At the LAK on r²SCAN geometries level, an O atom (bonded to 2 Ga and 1 Zn; 2.73 Å from the defect) at interstitial H (charge -1; as H on metal; nearest metals Zn at 1.6 Å, Zn at 2.0 Å, Zn at 2.4 Å, Ga at 2.5 Å and Ga at 2.9 Å) in amorphous GaZnO_x (Ga/Zn = 1/2) (remark: such values missed their lab check; a learned potential made the glass; usually not the lowest form at this charge; includes a lasting rearrangement of the glass) shows a quadrupole coupling C_Q of ¹⁷O of 4.29 MHz. At the LAK on r²SCAN geometries level, an O atom (bonded to 1 In and 2 Ga; 3.46 Å from the defect) at interstitial H (charge +1; as a hydroxyl; nearest metals Ga at 2.4 Å, Ga at 2.4 Å, In at 2.8 Å, In at 2.9 Å and Ga at 3.0 Å) in amorphous In-Ga oxide (In:Ga = 1:1) (remark: such values missed their lab check; a learned potential made the glass; includes a lasting rearrangement of the glass) shows a quadrupole coupling C_Q of ¹⁷O of 5.99 MHz.